First-principles data

Task: estimate the r2SCAN meta-GGA result for Sn7Si2C3 [P3m1] (at 2 gigapascals).
Answer: calculated band gap 0.0 eV

Task: estimate the MACE-MPA-0 (machine-learned potential) result for Cu2Ag [Cmcm] ([100], [010] shear strain component = +4.5%).
Answer: energy relative to the unstrained cell 4.201 meV/atom and shear stress 2.118 GPa

Task: estimate the PET-OMAD-S (machine-learned potential) result for CuYBaS2Te [Cmcm].
Answer: lowest optical phonon at the zone centre (negative if imaginary) 27.90 cm⁻¹

Q: What does PET-OMat-S (machine-learned potential) give for AuBaP [I-4m2] (constrained to the SrAuP lattice)?
A: The shear modulus (Hill average) is 36.68 GPa, the Young's modulus (Hill average) is 96.51 GPa, the elastic constant C11 is 127.0 GPa, the elastic constant C12 is 75.41 GPa, the elastic constant C13 is 55.11 GPa and the elastic constant C33 is 160.7 GPa.

Task: estimate the SevenNet-0 (machine-learned potential) result for La3Pd4Hg4 [Immm].
Answer: volume 24 Å³ per atom

Task: estimate the HSE06 hybrid DFT result for Sr2Sc2O5 [Pbam] (at 6 GPa).
Answer: calculated band gap 4.4 eV

Q: What does r2SCAN meta-GGA give for ZrMnO4 [P21/c] (on the lattice of TiMnO4)?
A: The magnetic moment is 0.0 μB per atom.

Task: estimate the MACE-MPA-0 (machine-learned potential) result for Cu4Hf2Te5S [Cm].
Answer: lowest optical phonon at the zone centre (negative if imaginary) 40.88 cm⁻¹